{"compound": "α-cristobalite SiO2(101) slab bearing 4.9 single silanols (≡Si-OH) per square nanometer of surface", "system": "band of the O-C stretch of CH3 bonded to O (the higher in wavenumber of 2 such; 2 modes per cell) at the reacting site after the step Hf-O-H* + Ti(OMe)4 → Hf-O-Ti(OMe)3* + MeOH (earlier: HfCl4 binds at O-H and loses Cl as HCl, then H2O replaces the grafted group's Cl with OH, releasing HCl (three times)), computational cell 1.6 nm² in area", "method": "DFT-PBEsol", "remark": "not checked against measurements; the product may have lower forms; rough, from few k-points", "IR intensity per cell summed over both in-plane directions [km/mol]": 560}
{"compound": "hydroxylated α-Al2O3(0001), with 15.3 bridging OH per nm²", "system": "band of the bend of OH bonded to two Al and Hf (the higher in wavenumber of 2 such; 2 modes per cell) at the reacting site before the step O-H* + O-Hf(OH)3* → (O)2Hf(OH)2* + H2O (earlier: HfCl4 binds at O-H and loses Cl as HCl, then H2O replaces the grafted group's Cl with OH, releasing HCl (three times)), 1.4 nm² cell", "method": "DFT-PBEsol", "remark": "not checked against measurements; rough, from few k-points", "IR intensity per cell summed over both in-plane directions [km/mol]": 200}